| formula | space group | system | method | remark | WF [eV] |
|---|---|---|---|---|---|
| SrSnP | P4/nmm | (100) surface, 8.6 Å film | PW91 | - | 3.06 |
| WNbS4 | Pm, monoclinic | two-dimensional (2D) nanosheet, 1 layer | PBE+D3(BJ) | - | 5.88 |
| niobium phosphide | I41md, tetragonal | (110) facet, 7.0 Å film | DFT-r2SCAN | - | 3.91 |
| cobalt aluminide | - | (100)-cut slab, about 8 Å thick (on the ordered crystal's own axes), with Ge for the outermost Al | DFT-r2SCAN | doubtful | 4.70 |
| AuGe2 | Fm-3m, cubic | (311) facet, 5.6 Å film | DFT (LDA) | - | 4.65 |
| rutile iridium oxide | - | (100) facet, 4.5 Å film | DFT-PBEsol | - | 6.05 |
| yttrium monochloride | - | two-dimensional (2D) nanosheet | DFT-r2SCAN | - | 4.63 |
| RuWO4 | Cmmm, orthorhombic | (100) facet, 13.5 Å film | DFT-PBEsol | - | 5.68 |
| Ru2P | Fm-3m | (111) surface, 9.5 Å film | DFT (LDA) | - | 5.03 |
| WNbTe4 | - | sheet | DFT-r2SCAN | - | 5.08 |
| SnVSe4 | P2/m, monoclinic | two-dimensional (2D) nanosheet, 1 layer | DFT (LDA) | - | 5.73 |
| PdTiSi2 | P21/m, monoclinic | (010) facet, 7.0 Å film | PW91 | - | 4.35 |
| β-molybdenum monoboride | - | (001) facet, 4.6 Å film | DFT-PBE | - | 4.26 |
| WSeTe | - | Nb substituting for W in a sheet, 25% Nb | DFT-r2SCAN | doubtful | 4.90 |
| NbSSe | P63mc | sheet, 2 layers | DFT-PBE | doubtful | 5.61 |
| Pt2CoFe | Pmmm, orthorhombic | (110) facet, 8.7 Å film | DFT-PBEsol | - | 5.25 |
| tungsten diphosphide | Cmc21, orthorhombic | (010) facet, 11.2 Å film | DFT-PBE | - | 4.90 |
| TiYGe | P4/nmm, tetragonal | (100) facet, 6.0 Å film | DFT-PBEsol | - | 3.65 |
| NiPtV | Imm2, orthorhombic | (010) facet, 11.0 Å film | PW91 | - | 4.58 |
| NiCoHfSi2 | I-4m2, tetragonal | (100) facet, 7.4 Å film | DFT-PBEsol | - | 4.52 |
| beta-brass (ZnCu) | - | (110) facet, 12.3 Å film | PBE+D3 | - | 4.65 |
| TiGeSi | F222 | (110) surface, 6.4 Å film | DFT-PBEsol | - | 4.65 |
| PdTa2S3Se3 | - | sheet | DFT-r2SCAN | doubtful | 5.37 |
| SnHfSe2Te2 | Pm, monoclinic | two-dimensional (2D) nanosheet, 2 layers | rev-vdW-DF2 | doubtful | 5.62 |